{"compound": "ordered CdS0.5Se0.25Te0.25", "space_group": "Cm", "system": "uniaxial [010] strain of +3%", "method": "DFT-PBEsol", "calculated electronic band gap [eV]": 0.5}
{"compound": "SnSi3", "space_group": "P-4m2", "method": "HSE06@PBE", "calculated electronic band gap [eV]": 0.7}
{"compound": "Ge3Hf3N8", "space_group": "P-6", "system": "+2% equibiaxial strain in (0001)", "method": "DFT-HSE06", "calculated electronic band gap [eV]": 2.8}
{"compound": "Bi3SbTe6", "space_group": "Pm", "system": "uniaxial [100] strain of +2.4%", "method": "r2SCAN+D3(BJ)", "calculated electronic band gap [eV]": 0.5}
{"compound": "ordered In0.25Ga0.25Sc0.5N", "space_group": "P3m1", "system": "30% unlike-species pairs, P3m1 ordering", "method": "DFT-PBEsol", "calculated electronic band gap [eV]": 1.3}
{"compound": "rock-salt scandium(III) nitride", "system": "+3% equibiaxial strain in (001)", "method": "DFT-PBEsol", "calculated electronic band gap [eV]": 0.0, "measured": "unstrained ScN (Fm-3m): band gap 0.9 eV"}
{"compound": "SnSi6C7", "space_group": "R3m", "system": "+1% equibiaxial strain in (0001)", "method": "LAK", "calculated electronic band gap [eV]": 1.5}
{"compound": "tantalum(IV) selenide", "system": "isolated sheet, +2% in-plane uniaxial strain perpendicular to the shortest lattice vector, other dimensions fixed", "method": "DFT-PBEsol", "calculated electronic band gap [eV]": 0.0}
{"compound": "ordered In0.5Al0.5Bi", "space_group": "R3m", "system": "in the InAlSb2 lattice", "method": "PBE+D3", "calculated electronic band gap [eV]": 0.0}
{"compound": "AlSc2N3", "space_group": "Immm", "method": "DFT (LDA)", "calculated electronic band gap [eV]": 0.3}
{"compound": "CuSbF2Cl2", "space_group": "Pmn21", "method": "PBEsol0", "calculated electronic band gap [eV]": 2.9}
{"compound": "B1 potassium fluoride", "method": "GW (G0W0@LDA)", "calculated electronic band gap [eV]": 10.2, "measured": "band gap 11.0 eV (rock-salt, approximate)"}